DFT results

intermetallic Ca₂AgAu₄Zn₃ (P-4m2) by r²SCAN -> mean Bader charge (Ca) 1.47 e, mean Bader charge (Ag) -0.11 e, mean Bader charge (Au) -0.90 e, mean Bader charge (Zn) 0.26 e
intermetallic NiCu (Pmma) by r²SCAN -> mean spins with what they induce (Ni) 0.43 μB
lithium thallium iron bromide LiTlFe₂Br₈ (C2/m) by r2SCAN+U+rVV10 -> sizes of spin moments (with spin-orbit coupling, Fe) 3.88 μB
lanthanum palladium silicide La₃Pd₄Si₂ (C2/m) by r²SCAN -> electrons per atom (filled shells, La 5d) 2.0, band centre from the Fermi level (filled shells, La 5d) -2.30 eV, electrons per atom (filled shells, La 4f) 0.2, band centre from the Fermi level (filled shells, La 4f) -2.02 eV, electrons per atom (filled shells, Pd 4d) 9.2, band centre from the Fermi level (filled shells, Pd 4d) -3.49 eV
intermetallic CaYPtZn (Amm2) by r²SCAN -> elastic constant (C44) 25.8 GPa, elastic constant (C55) 30.0 GPa, elastic constant (C66) 30.7 GPa
nickel titanium nitride NiTi₆N₄ (Cmcm) by r²SCAN -> mean Bader basin volume (Ni) 19.7 Å³, mean Bader basin volume (Ti) 9.1 Å³, mean Bader basin volume (N) 11.4 Å³
intermetallic Sr₅Mg₄Ga₄ (I4/m) by r²SCAN -> energy of formation -0.32 eV per atom
Y6C2Se3S (C2/m) by r²SCAN -> energy of formation -1.70 eV per atom
Ca2Au4Ga3Sb (P-4m2) by r²SCAN -> density 9.28 g/cm³
BaLaCuTeSe₂ (Pnma) by r2SCAN+rVV10 -> quadrupole coupling size (La) 20.3 MHz, highest NQR line (La) 3.96 MHz, field gradient Vzz (Cu) 2.64 ×10²¹ V/m², field gradient's asymmetry (Cu) 0.24, quadrupole coupling size (Cu) 14.1 MHz, highest NQR line (Cu) 7.10 MHz
gallium rhodium selenide GaRh₂Se₄ (Fd-3m) by r²SCAN -> field gradient Vzz (Ga) 0.00 ×10²¹ V/m², field gradient Vzz (Rh) -3.17 ×10²¹ V/m², field gradient's asymmetry (Rh) 0.00, field gradient Vzz (Se) 12.4 ×10²¹ V/m², field gradient's asymmetry (Se) 0.00
SrMnAsO₆ (P312) by r2SCAN+U -> plasma frequency 0.46 eV, rms Fermi velocity 0.81 ×10⁵ m/s, resistivity times mean free path 198 ×10⁻¹⁶ Ω m², lowest plasma frequency 0.39 eV, highest plasma frequency 0.49 eV, resistivity times mean free path along best axis 176 ×10⁻¹⁶ Ω m²
Ca₃Ta₄O₁₂F₂ (R-3m) by r²SCAN -> hole mass (in the ab plane) 1.9 m_e
Cu3OF5 (Pc) by r²SCAN -> net moment 0.00 μB per atom
Cs₂LiAsS₄ (Fddd) by r2SCAN+rVV10 -> distance to the next valence band 0.00 eV
mercury vanadium oxide HgVO₃ (P-1) by r2SCAN+SOC -> valence spin splitting 0.00 meV, valence spin splitting coefficient α 0.00 eV Å, conduction spin splitting 0.00 meV, conduction spin splitting coefficient α 0.00 eV Å